DFT results

With DFT (PBEsol), we obtain for Al3PSbAs (space group Pmm2) (1 + 1 superlattice) a hole effective mass mh* harmonically averaged over directions of 0.313 m_e, a Voigt–Reuss–Hill shear modulus of 37.08 GPa, an E_VRH of 94.33 GPa, a ν (Hill average) of 0.272, a HV (empirical estimate) of 5.599 GPa and a polycrystalline longitudinal sound velocity of 5.757 km s⁻¹.
Calculations on a sheet of Y2Te2Se (two layers, parallel, Te over Te) with r2SCAN+D3(BJ)-ATM yield a computed minimum direct band gap of 1.860 eV.
With r2SCAN meta-GGA, we obtain for Ni4SiGe3 (space group Pm) an atomic volume of 12.9 A^3/atom.
Calculations on TiGaAl2As4 (space group P-4m2) with PET-OMat-S (machine-learned potential) yield an elastic stiffness coefficient c44 of 21.11 GPa and a highest zone-center phonon frequency of the computed cell of 361.1 cm⁻¹.